Hf3GeC2 (P6_3/mmc, hexagonal) / the RPA on formation and cohesion (on r2SCAN's orbitals) / ACFDT-RPA formation energy: -0.95 eV atom⁻¹ / RPA atomization energy per atom: 7.13 eV atom⁻¹
Ti3B4C (P63/mmc) / hybrid DFT (HSE06) / bulk modulus K at the HSE06 level: 271 GPa / HSE06 shear modulus G: 260 GPa / Young's modulus E from the HSE06 hybrid functional: 590 GPa
Zr2GeN4 (P4_2/nmc, tetragonal) / DFT (r2SCAN) / heat of formation: -1.2 eV atom⁻¹
MnGa(AsO4)2 (C2/c) / hybrid DFT (HSE06) / site magnetic moment (max.): 3.25 Bohr magnetons / magnetic polarization J: 0.25 T
epsilon-zirconium dihydride / DFT (r2SCAN) / rigidity modulus: 27 GPa / Young modulus: 75 GPa
Fe4Mo3O14 (P42/mnm) / r2SCAN+U / magnetic moment: 0.0 μB/atom
beryllium chromite (BeCr2O4) (Fd-3m, cubic), (100) surface plane / DFT (r2SCAN) / specific surface energy: 1.6 J/m2
YFe4Si2 (Pnnm, orthorhombic), (120) surface plane / DFT (r2SCAN) / specific surface energy: 1.9 J/m2